{"formula": "SiO2 in the α-cristobalite phase with 4.9 F atoms per nm² on its (101) facet", "case": "one impact of a neutral 25 eV Ar atom, incidence ⊥ surface, F 0.67 Å off the incident axis at height 0.9 Å, Si 1.21 Å off it at depth 0.6 Å, slab T = 0 K, depth from the top host atom (+ below, − above)", "xc": "r²SCAN molecular dynamics", "remark": "one trajectory, not a mean", "distance from the projectile to its nearest atom (at 54.7 fs) [Å]": 2.12, "distance from the projectile to its nearest atom (at 102.6 fs) [Å]": 2.45, "distance from the projectile to its nearest atom (at 122.7 fs) [Å]": 2.36, "distance from the projectile to its nearest atom (at 141.4 fs) [Å]": 2.82, "distance from the projectile to its nearest atom (at 177.4 fs) [Å]": 3.70}
{"formula": "reaction Ru(PhEt)(chd)* → Ru(cyclo[C(CHCH3)CHCHCHCHCH])(chd)* + H* on Ru(10-11)", "case": "PhEt: ethylbenzene, chd: 1,3-cyclohexadiene", "xc": "harmonic transition-state theory on RPBE//rev-vdW-DF2", "remark": "an adsorbate's ring lies on the surface, and has nearly left its metal", "log10 of the backward rate constant in s⁻¹ (300 °C, per site at unit coverages)": -11.6}
{"formula": "Cu", "sg": "Fm-3m, No. 225", "case": "substitutional-interstitial Co-C pair (Co on the Cu site), supercell size: 108 sites", "xc": "RPBE on rescaled r²SCAN geometries", "remark": "not checked against measurements; the functionals find different magnetic states", "binding energy (of the most stable configuration found, positive if they attract) [eV]": 0.882}
{"formula": "bare WC(0001), ending in W", "case": "ordered monolayer of the amine C18H39N (R-NH2 → RNH2*, R = octadecyl), packing density 5.47 molecules/nm², 2 per supercell", "xc": "rev-vdW-DF2", "remark": "this kind of calculation missed its lab check; such tilts were far too large", "mean tilt of the tails from the surface normal [degrees]": 15}
{"formula": "the gas-phase protolysis Sb(N(CH3)2)3 + N2H4 → Sb(N(CH3)2)2(NH2NH) + HN(CH3)2", "xc": "PBE0-D3(BJ)//ωB97X-D3(BJ)", "remark": "the same calculation in ωB97M-V missed its lab check on activation energies; part of the path wasn't followed, so the barrier may be higher", "activation enthalpy at 298 K (from separated reactants, singlet path) [kJ/mol]": 51.0}
{"formula": "monoclinic ZrO2", "case": "titanium replacing zirconium adjacent to gallium replacing zirconium (TiZr–GaZr), charge 0, spin 1/2, about C1 symmetry, nucleus: Ti with 7 O at 1.85 to 2.48 Å, part of the defect, 1.96 Å from the atom with the most spin", "xc": "PBEsol on HSE06 geometries", "remark": "transition-metal guests' couplings missed their lab check; a lower, rearranged state exists; much of the isotropic part may be the PAW potential's error; the orbital term is left out, and may be large", "isotropic ⁴⁷Ti hyperfine coupling a [MHz]": 3.37}
{"formula": "substitutional Sn at the Si site 2.1 Å below the Sc-terminated ScSi(010) surface", "case": "c < a < b setting", "xc": "BEEF-vdW on rescaled rev-vdW-DF2 geometries", "remark": "the same calculation in rev-vdW-DF2 missed its lab check on pure metals", "substitution energy (Sn taken from solid α-Sn, Si returned to solid Si) [eV]": 1.10}
{"formula": "MgO", "case": "titanium replacing magnesium adjacent to fluorine replacing oxygen (TiMg–FO), charge 0, spin 3/2, about Cs symmetry, nucleus: O with 5 Mg at 2.05 to 2.11 Å and 1 Ti at 2.23 Å, 2.23 Å from the atom with the most spin", "xc": "DD-PBE0 on HSE06 geometries", "isotropic ¹⁷O hyperfine coupling a [MHz]": -1.69, "axial ¹⁷O hyperfine coupling b (A∥ = a + 2b) [MHz]": 0.66, "quadrupole coupling eQVzz/h of ¹⁷O [MHz]": -0.25, "net spin on the atom (in its Voronoi cell) [electrons]": 0.043}
{"formula": "hexagonal La2O3", "sg": "P-3m1, No. 164", "case": "yttrium replacing lanthanum adjacent to yttrium replacing lanthanum (YLa–YLa), charge +1, spin 1/2, about Cs symmetry, nucleus: La with 7 O at 2.35 to 2.74 Å, 4.76 Å from the atom with the most spin", "xc": "PBEsol on HSE06 geometries", "net spin on the atom (in its Voronoi cell) [electrons]": 0.005}
{"formula": "amorphous oxide with a metal composition of In:Ga:Zn = 4:1:1", "case": "O atom (bonded to 1 In, 1 Ga and 1 Zn; 3.44 Å from the defect) at interstitial H (charge -1; as a hydroxyl; nearest metals Zn at 2.4 Å, In at 2.7 Å, In at 3.1 Å, Ga at 3.1 Å and Ga at 3.2 Å)", "xc": "LAK on r²SCAN geometries", "remark": "such values missed their lab check; a learned potential made the glass; it may ionize in a larger cell; metals trap two of the electrons, and in HSE06 such forms are almost never as stable as charge +1; includes a lasting rearrangement of the glass", "quadrupole coupling C_Q of ¹⁷O [MHz]": 3.74}
{"formula": "(10-10) surface of AlN, capped with one NH2 per top-layer Al and one H per top-layer N, after uptake of 8.6 HCl per nm²", "case": "0.93 nm² slab cell", "xc": "RPBE//r²SCAN+rVV10", "remark": "a rebuilt layer, which a real surface needn't reach", "shift of the vacuum level from the unmodified surface (against the potential deep in the slab) [eV]": 1.12}
{"formula": "gas-phase protolysis Pt(MeCp)(CH3)2Cl + HCl → Pt(MeCp)(CH3)Cl2 + CH4", "xc": "transition-state theory with Eckart tunneling on ωB97M-V//ωB97X-D3(BJ)", "remark": "this method missed its lab check on rates", "log10 of the rate constant in cm³ molecule⁻¹ s⁻¹ (100 °C, high-pressure limit)": -31.8, "log10 of the rate constant in cm³ molecule⁻¹ s⁻¹ (200 °C, high-pressure limit)": -28.0, "log10 of the rate constant in cm³ molecule⁻¹ s⁻¹ (300 °C, high-pressure limit)": -25.5, "log10 of the rate constant in cm³ molecule⁻¹ s⁻¹ (400 °C, high-pressure limit)": -23.7}
{"formula": "surface step SiH4* + F* → SiH3* + HF* on the Si-terminated (112) surface of tetragonal WSi2 with 16.9 pre-adsorbed F per nm²", "case": "slab cell with a surface area of 1.24 nm²", "xc": "harmonic transition-state theory on rev-vdW-DF2", "remark": "this method missed its lab check on clean surfaces' barriers; the surface itself rearranges; the layer rearranges into a lower form than its reference; the layer has a lower arrangement that the search missed; the layer rearranges into a higher form than its reference, and a lower one may exist; may include a further rebuilding of the surface", "log10 of the forward rate constant in s⁻¹ (200 °C, per site at unit coverages)": -13.9, "log10 of the forward rate constant in s⁻¹ (300 °C, per site at unit coverages)": -9.6, "log10 of the forward rate constant in s⁻¹ (400 °C, per site at unit coverages)": -6.6}
{"formula": "Hf", "sg": "P6_3/mmc, No. 194", "case": "substitutional Pd solute on the Hf site at the (0001) deformation fault (I2)", "xc": "PBEsol on r²SCAN geometries", "remark": "not checked against measurements", "segregation energy (on the site nearest the fault plane, negative if bound) [eV]": -0.138, "segregation energy (on the lowest site near the fault, negative if bound) [eV]": -0.203}
{"formula": "bare (110)-oriented tungsten surface", "case": "C atom (in CO; bonded to O, and to 4 W of the surface) of the adsorbed product of the step W(CO)5* → W(CO)4* + CO* (earlier: W(CO)6 dissociates at its bond to CO), θ = 0.88 nm⁻²", "xc": "PBEsol ΔSCF on r²SCAN+rVV10 geometries", "remark": "its lab check passed, but had no case like this; the product may have lower forms", "core-level C 1s binding energy (from the Fermi level, calibrated to one measured line) [eV]": 284.91}
{"formula": "the reaction SiHCl3* → SiCl3* + H* on Si-terminated Mo3Si(110) precovered with 3.7 N(CH3)2 per nm²", "case": "1.35 nm² cell", "xc": "harmonic transition-state theory on r²SCAN+rVV10//rev-vdW-DF2", "remark": "the same calculation in rev-vdW-DF2 missed its lab check on clean surfaces' barriers; the layer rearranges into a higher form than its reference, and a lower one may exist; the search may have missed a lower arrangement of the layer; may be too fast, as any rise to the separated fragments isn't counted", "log10 of the forward rate constant in s⁻¹ (200 °C)": 6.6, "log10 of the forward rate constant in s⁻¹ (300 °C)": 7.5, "log10 of the forward rate constant in s⁻¹ (400 °C)": 8.2}
{"formula": "amorphous oxide with a metal composition of In:Ga:Zn = 10:1:1", "case": "In atom (bonded to 5 O at 2.11 to 2.26 Å), quenched sample no. 5, free of defects", "xc": "LAK on r²SCAN geometries", "remark": "such values missed their lab check, which had only other elements; a learned potential made the glass", "quadrupole coupling C_Q of ¹¹⁵In [MHz]": 146}
{"formula": "wurtzite GaN", "sg": "P63mc", "case": "Rh on Ga's site, charge +1, spin 1/2, about C1 symmetry, nucleus: Rh with 4 N at 1.95 to 2.00 Å, part of the defect and with the most spin", "xc": "PBEsol on HSE06 geometries", "remark": "transition-metal guests' couplings missed their lab check; the orbital term is left out, and may be large", "isotropic ¹⁰³Rh hyperfine coupling a [MHz]": 20.6, "axial ¹⁰³Rh hyperfine coupling b (A∥ = a + 2b) [MHz]": 20.1}
{"formula": "HfO2:Y (Pca2₁, 12.5% cation-site substitution, 3.12% of O sites vacant for charge balance)", "case": "biaxially strained (0%) (111) film, single Hf28Y4O62 SQS, coherent polarization reversal, O-crossing path through Pbcm (cation planes traversed)", "xc": "LDA", "remark": "not checked against measurements", "switching barrier [meV per formula unit]": 180.1, "energy of the reversed state relative to the start, with the dopants left in place [meV per formula unit]": 20.0, "spontaneous polarization (half the charge switched along c) [μC/cm²]": 71.0}
{"formula": "bare monoclinic HfO2(-111)", "case": "surface Hf atom (bonded to 6 O, and to O of the adsorbate; 0.8 Å below the adsorbate-free surface's top heavy atom) beside intact adsorbed Si(OEt)4, coverage 0.76 per nm²", "xc": "PBEsol ΔSCF on r²SCAN+rVV10 geometries", "remark": "its lab check passed, but had no case like this; its calibration, in a metal, may not carry over; less sure for a transition metal in a compound", "core-level Hf 4f7/2 binding energy (from the vacuum level of the adsorbate-free surface, calibrated to one measured line) [eV]": 21.11}
{"formula": "near-interfacial C_i defect in the Al2O3-on-4H-SiC(0001) structure", "case": "0.5 Å into the amorphous Al2O3 from interface 2, the C face, (000-1), of 4H-SiC against Al2O3, bonded to 1 C + 3 Si at charge +2, bonded to 2 Al + 1 C + 1 Si at charge -4, Fermi level at the VBM of 4H-SiC, against graphite", "xc": "HSE", "remark": "one site in one model; includes a wider rearrangement of the stack; involves a charge that breaks a bond of the interface's own; not converged with the cell's size; not checked against measurements", "formation energy (charge -1) [eV]": 3.91, "formation energy (charge -2) [eV]": 4.84, "formation energy (charge -3) [eV]": 7.71}
{"formula": "reaction Ni(PF3)4(g) + 1/2 Si2H6(g) → NiSi(s) + 4 PF3(g) + 3/2 H2(g), per Ni(PF3)4 consumed", "xc": "rev-vdW-DF2", "remark": "this method missed its lab check, putting depositions too far uphill", "reaction free energy with each gas at 1 bar (200 °C) [eV]": -2.41, "reaction free energy with each gas at 1 bar (300 °C) [eV]": -2.98, "reaction free energy with each gas at 1 bar (400 °C) [eV]": -3.55}
{"formula": "amorphous indium-zinc oxide (1:2 In:Zn)", "case": "O atom (neighbours Zn at 1.91 Å (which has 3 O), Zn at 2.00 Å (5 O), Zn at 2.04 Å (4 O), Zn at 2.20 Å (5 O); 2.49 Å from the defect) at an O vacancy holding one H (charge +1; as H on metal; the missing O was bonded to 4 Zn; nearest metals Zn at 1.8 Å, Zn at 1.8 Å, Zn at 2.0 Å, Zn at 2.4 Å and Zn at 3.1 Å)", "xc": "HSE06 on r²SCAN geometries", "remark": "such values missed their lab check; a learned potential made the glass", "quadrupole coupling C_Q of ¹⁷O [MHz]": 2.80, "field-gradient asymmetry η": 0.30}
{"formula": "splitting of surface-bound N2H4 into 2 surface-bound NH2 fragments on the (110) face of molybdenum already carrying 3.6 PF3 per square nanometer", "case": "slab cell with a surface area of 1.12 nm²", "xc": "rev-vdW-DF2", "remark": "not checked against measurements", "reaction energy (each species adsorbed separately) [eV]": -2.30}